First-principles data

[r²SCAN] WTiO4 (Imm2): density of states within about 0.2 eV of the Fermi energy = 0.282 states/eV per atom